DFT results

LaCo₃O₆ in C2/m, no. 12; r2SCAN+U; electron mass (at 3° from the normal to the bc plane): 1.3 m_e; electron mass (along b): 1.4 m_e; electron mass (at 3° from c): 1.8 m_e
ameghinite (NaB₃O₃(OH)₄); r²SCAN; electron mass (at 4° from the normal to the ab plane): 0.51 m_e; electron mass (along b): 0.61 m_e; electron mass (at 4° from a): 0.64 m_e
SrCuCmS₃ in Cmcm, no. 63; r²SCAN; electron mass (along a): 0.50 m_e; electron mass (along b): 0.94 m_e; electron mass (along c): 1.1 m_e
TlV₅S₈ in Cm, no. 8; r²SCAN; electron mass (at 19° from the normal to the ab plane): 3.6 m_e; electron mass (at 19° from a): 5.7 m_e; electron mass (along b): 13 m_e
C₁₈H₁₈Cl₂N₂ in P2₁/c, no. 14; r2SCAN+rVV10; electron mass (along b): 2.1 m_e; electron mass (at 21° from [101]): 7.1 m_e; electron mass (at 21° from [10−1]): 37 m_e
weberite manganese pyroantimonate; r2SCAN+U; electron mass (in the ab plane): 0.30 m_e; electron mass (along c): 0.32 m_e
RbTlPaCl₆ in P3̄1c, no. 163; r2SCAN+rVV10; electron mass (in the ab plane): 20 m_e; electron mass (along c): 17 m_e
Zn₂FeTa₂O₈ in C2/c, no. 15; r2SCAN+U; electron mass (at 27° from [101]): 2.3 m_e; electron mass (at 33° from [10−1]): 4.8 m_e; electron mass (along b): 17 m_e
CmSbBr₆ in C2, no. 5; r2SCAN+rVV10; electron mass (at 8° from the normal to the bc plane): 35 m_e; electron mass (along b): 42 m_e
Sr₄GeN₄ in P2₁/c, no. 14; r²SCAN; electron mass (along c): 0.28 m_e; electron mass (along b): 0.37 m_e; electron mass (normal to the bc plane): 0.39 m_e
lead sesquioxide in R3̄c, no. 167; r²SCAN; electron mass (in the ab plane): 1.9 m_e; electron mass (along c): 0.72 m_e
InUBr₅ in C2/c, no. 15; r2SCAN+U; electron mass (along a): 43 m_e
Tl₂Ag₂USe₄ in C2/m, no. 12; r2SCAN+rVV10; electron mass (along b): 2.6 m_e; electron mass (at 23° from [101]): 4.0 m_e; electron mass (at 6° from [10−1]): 5.2 m_e
Li₂SrMgCl₆ in R3, no. 146; r²SCAN; electron mass (in the ab plane): 0.43 m_e; electron mass (along c): 0.45 m_e
CaCuCmO₃Cl in P4/nmm, no. 129; r²SCAN; electron mass (in the ab plane): 0.73 m_e
Cs₂TaAt₆ in I4/mmm, no. 139; r2SCAN+rVV10; electron mass (in the ab plane): 1.8 m_e; electron mass (along c): 0.96 m_e